When ScAl3Si2O10 [Pnn2] is calculated with DFT (PBEsol), the effective mass of electrons is 0.54 mₑ.
When MgO3Si [Ibam, no. 72] is calculated with r²SCAN+D3(BJ), the effective mass of electrons is 0.50 mₑ.
We ran PBEsol+U on CdMgO3Zn [P3m1, no. 156] and found that its effective mass of electrons is 0.17 mₑ.
We ran DFT-LDA on RbBaHgSb [F-43m] and found that its effective mass of electrons is 0.16 mₑ.
When Ca4S4SeSr2Te [C2, no. 5] is calculated with rev-vdW-DF2 (remark: doubtful), the effective mass of electrons is 0.41 mₑ.
When Pb2SnCdSe4 [Pm] is calculated with WC, the effective mass of electrons is 0.43 mₑ.
We ran r2SCAN meta-GGA on I6NaRb2Tl [R-3, no. 148] and found that its effective mass of electrons is 0.54 mₑ.
We ran HSE06 hybrid DFT on GaIn4Sb5 [I-4, no. 82] and found that its effective mass of electrons is 0.02 mₑ.
When Hf2O8PbSi [Cmm2, no. 35] is calculated with r2SCAN meta-GGA, the effective mass of electrons is 0.41 mₑ.
We ran r2SCAN meta-GGA on MgCd3STe3 [R3m] and found that its effective mass of electrons is 0.15 mₑ.
When Pb2SnSTe2 [P3m1] is calculated with HSE06 hybrid DFT, the effective mass of electrons is 0.15 mₑ.
We ran SOGGA on NaPSr [R-3m, no. 166] and found that its effective mass of electrons is 0.18 mₑ.